DFT results

ωB97M-V/SMD//B3LYP-D4 predicts that the aqueous etch step in which H2O, aided by the F⁻ ion, breaks the Si-O bond of the SiO₂ model cluster Si(OSiH₃)(OH)₂-OSiH₃ (plus 3 explicit H2O, etchant conc. 1 M, proceeding associatively) (remark: this method missed its lab check) has a largest free energy barrier at 25 °C measured from the reactants or any preceding minimum of 68.7 kJ mol⁻¹, a per-bond log10 TST rate (rate in s⁻¹) for 1 M etchant at T = 25 °C of 0.8 and a log_10 of the second-order transition-state theory rate constant per bond in M⁻¹ s⁻¹ (25 °C, dilute limit) of 0.8.

r2SCAN-D4/SMD//B3LYP-D4 gives the aqueous cleavage of the Si-Sn bond of SiF3-SnH3 (a cluster model of SiGeSn) by HF (3 further explicit waters, etchant at 1 mol/L, an alternative to the lowest path found, associative path) (remark: this method missed its lab check) a largest free energy barrier at 25 °C measured from the reactants or any preceding minimum of 43.7 kJ mol⁻¹.

LC-ωPBE-D3(BJ)/SMD//B3LYP-D4 predicts that Si–O bond cleavage in the silicon oxynitride cluster model Si(NH₂)₂(OH)-OSiH₃ by HF in aqueous solution (plus 3 explicit H2O, etchant conc. 1 M, proceeding associatively) (remark: this method missed its lab check; probably overstates the barrier, as another protonated group would leave first) has a largest free energy barrier at 25 °C measured from the reactants or any preceding minimum of 75.2 kJ mol⁻¹ and a per-bond log10 TST rate (rate in s⁻¹) for 1 M etchant at T = 25 °C of -0.4.

r2SCAN-D4/SMD//B3LYP-D4 gives the aqueous oxidation of the Si-Si bond of SiH-Si under the dimer of a nine-atom cage cut from Si(100) and capped with H (a cluster model of silicon) by HO2⁻ (with 3 more explicit water molecules and 1 mol dm⁻³ etchant, oxidation in more than one step, not the most favourable route found) (remark: this method missed its lab check) a largest free energy barrier at 25 °C measured from the reactants or any preceding minimum of 30.5 kJ mol⁻¹.

LC-ωPBE-D3(BJ)/SMD//B3LYP-D4 gives the aqueous cleavage of the Si-O bond of Si(OSiH3)2(SiH3)-OSiH3 (a cluster model of silicon's native oxide) by acid hydrolysis with H3O⁺ (1 M etchant, 3 more waters treated explicitly, direct channel with no intermediate adduct, distinct from the lowest-lying path found) (remark: this method missed its lab check; probably too high, as the hydronium must stay beside the bond) a largest free energy barrier at 25 °C measured from the reactants or any preceding minimum of 100.3 kJ mol⁻¹.

LC-ωPBE-D3(BJ)/SMD//B3LYP-D4 predicts that the aqueous oxidation of the Si-Si bond of Si(OSiH3)(SiH3)(OH)-SiH3 (a cluster model of silicon with oxygen) by H2O2 (with 3 more explicit water molecules and 1 mol dm⁻³ etchant, oxidation in more than one step, not the most favourable route found) (remark: this method missed its lab check) has a largest free energy barrier at 25 °C measured from the reactants or any preceding minimum of 126.2 kJ mol⁻¹.

PBE0-D3(BJ)/SMD//B3LYP-D4 gives the aqueous cleavage of the Si-N bond of Si(OH)3-N(SiH3)2 (a cluster model of silicon nitride) by HO2⁻ (keeping its O-O bond) (plus 3 explicit H2O, etchant conc. 1 M, proceeding associatively) (remark: this method missed its lab check; ωB97M-V's Si-N barriers are far below those from measured etch rates) a largest free energy barrier at 25 °C measured from the reactants or any preceding minimum of 76.8 kJ mol⁻¹ and a per-bond log10 TST rate (rate in s⁻¹) for 1 M etchant at T = 25 °C of -0.7.

PBE0-D3(BJ)/SMD//B3LYP-D4 predicts that the aqueous cleavage of the Si-O bond of Si(OH)2F-OSi(OH)3 (a cluster model of SiO2) by water (helped by HF) (3 further explicit waters, etchant at 1 mol/L, an alternative to the lowest path found, associative path) (remark: this method missed its lab check) has a largest free energy barrier at 25 °C measured from the reactants or any preceding minimum of 81.7 kJ mol⁻¹.

PBE0-D3(BJ)/SMD//B3LYP-D4 predicts that the aqueous cleavage of the Si-O bond of Si(OSiH3)(OH)2-OSiH3 (a cluster model of SiO2) by NH2O⁻ (3 further explicit waters, etchant at 1 mol/L, associative path) (remark: this method missed its lab check) has a largest free energy barrier at 25 °C measured from the reactants or any preceding minimum of 66.2 kJ mol⁻¹ and a per-bond log10 TST rate (rate in s⁻¹) for 1 M etchant at T = 25 °C of 1.2.

ωB97M-V/C-PCM//B3LYP-D4 predicts that Si–N bond cleavage in the silicon nitride cluster model Si(NH₂)₂F-NHSiH₃ by HF with acetic acid in aqueous solution (extra explicit H2O: 3, etchant: 1 mol/L, preassociated, mechanism: associative) (remark: this method missed its lab check; probably overstates the barrier, as another protonated group would leave first; ωB97M-V's Si-N barriers are far below those from measured etch rates) has an activation free energy at 25 °C (largest rise from the reactants or any earlier minimum, on or off the pathway) of 46.3 kJ mol⁻¹ and a log10 of the per-bond transition state theory rate in s⁻¹ at 25 °C with 1 M preformed etchant complex of 4.7.

ωB97M-V/SMD//B3LYP-D4 predicts that the reaction in water of the OH⁻ anion with the silicon nitride model compound Si(NHSiH₃)₂F-NHSiH₃ to break the Si–N bond (plus 3 explicit H2O, etchant conc. 1 M, proceeding associatively) (remark: this method missed its lab check; ωB97M-V's Si-N barriers are far below those from measured etch rates) has a largest free energy barrier at 25 °C measured from the reactants or any preceding minimum of 50.1 kJ mol⁻¹, a per-bond log10 TST rate (rate in s⁻¹) for 1 M etchant at T = 25 °C of 4.0 and a log_10 of the second-order transition-state theory rate constant per bond in M⁻¹ s⁻¹ (25 °C, dilute limit) of 4.0.

ωB97M-V/C-PCM//B3LYP-D4 predicts that the aqueous cleavage of the Si-O bond of SiF3-OAs(OH)2 (a cluster model of arsenic-doped oxide) by H3PO4 (3 further explicit waters, etchant at 1 mol/L, an alternative to the lowest path found, associative path) (remark: this method missed its lab check) has a largest free energy barrier at 25 °C measured from the reactants or any preceding minimum of 78.5 kJ mol⁻¹.

ωB97M-V/SMD//B3LYP-D4 gives the aqueous cleavage of the B-N bond of B(OH)2-NHBH2 (a cluster model of boron nitride) by HF2⁻ (3 further explicit waters, etchant at 1 mol/L, associative path) (remark: this method missed its lab check) a largest free energy barrier at 25 °C measured from the reactants or any preceding minimum of 64.5 kJ mol⁻¹, a per-bond log10 TST rate (rate in s⁻¹) for 1 M etchant at T = 25 °C of 1.5 and a log_10 of the second-order transition-state theory rate constant per bond in M⁻¹ s⁻¹ (25 °C, dilute limit) of 1.5.

ωB97M-V/SMD//B3LYP-D4 gives Si-H cleavage by HF₂⁻(aq) in SiH(SiH₃)₂-H (cluster model for Si) (plus 3 explicit H2O, etchant conc. 1 M, proceeding associatively) (remark: this method missed its lab check) a largest free energy barrier at 25 °C measured from the reactants or any preceding minimum of 76.8 kJ mol⁻¹, a per-bond log10 TST rate (rate in s⁻¹) for 1 M etchant at T = 25 °C of -0.7 and a log_10 of the second-order transition-state theory rate constant per bond in M⁻¹ s⁻¹ (25 °C, dilute limit) of -0.7.

ωB97M-V/SMD//B3LYP-D4 predicts that the oxidation of the Ge–H bond in the germanium cluster model Ge(GeH₃)F₂-H by HO₂⁻ in water (microsolvated by 3 additional H2O, c(etchant) = 1 mol/L, oxidation in multiple steps) (remark: this method missed its lab check; probably too high, as this functional overestimates saddles with a long O-O bond; ωB97M-V's barriers for Ge and SiGe are far above those from measured etch rates) has an activation free energy at 25 °C (largest rise from the reactants or any earlier minimum, on or off the pathway) of 124.8 kJ mol⁻¹, a per-bond log10 TST rate (rate in s⁻¹) for 1 M etchant at T = 25 °C of -9.1 and a log_10 of the second-order transition-state theory rate constant per bond in M⁻¹ s⁻¹ (25 °C, dilute limit) of -2.2.

ωB97M-V/C-PCM//B3LYP-D4 predicts that the oxidation of the Ge–Si bond in the SiGe cluster model GeH(GeH₃)₂-SiH₃ by HO₂⁻ in water (with 3 more explicit water molecules and 1 mol dm⁻³ etchant, oxidation in more than one step, not the most favourable route found) (remark: this method missed its lab check; ωB97M-V's barriers for Ge and SiGe are far above those from measured etch rates) has a largest free energy barrier at 25 °C measured from the reactants or any preceding minimum of 38.5 kJ mol⁻¹.